crystal, symmetry, case, theory, remark, result
Cs₂La₃BiTe₄, Cmmm, -, r2SCAN+rVV10, -, calculated energy gap 0.70 eV
LiSc₃Rh₈Ga₄, Pm-3m, (100) surface plane, r2SCAN, -, γ_surf 2.07 J m⁻²
Hf₂Ta₄Rh₅Ir₂Sb₇, P1, (103) surface plane, r2SCAN, may be polar, γ_surf 1.80 J m⁻²
MgHfAs₂, I4₁/amd, -, r2SCAN, -, formation energy from the elements -0.92 eV atom⁻¹
Th₃Co₃Sb₄, I-43d, (110) surface plane, r2SCAN, -, work function Φ 4.17 eV
Ti₄WGe₅Sb₅, P4/n, -, r2SCAN, -, V/N 18.6 Å³/atom
MgHgSi₂P₄, I-4, -, r2SCAN+rVV10, -, formation energy from the elements -0.32 eV atom⁻¹
CsAlO(TeO₃), Cmc2₁, -, r2SCAN, -, V/N 18.6 Å³/atom
CuHgBe₂GaTe₅, C222₁, -, r2SCAN+rVV10, -, mass density 6.20 g/cc; energy relative to competing phases 32 meV per atom; cohesive energy (E_coh) 3.12 eV atom⁻¹
cubic cadmium indium sulfide, -, (311) surface plane, r2SCAN+rVV10, -, γ_surf 0.70 J m⁻²
Li₃La₄ZnSbO₄Te₃, Cm, -, r2SCAN, -, formation energy from the elements -2.34 eV atom⁻¹
Ga₂Al₂GeSb₂Te, C2, -, DD-r2SCANH with spin-orbit coupling, -, calculated energy gap 1.16 eV